{"formula": "2H-PbI2", "case": "-1.5% (0001) biaxial strain", "xc": "r2SCAN+D3(BJ)", "energy relative to the unstrained cell [meV/atom]": 1.763, "mean in-plane stress, positive in tension [GPa]": -0.447}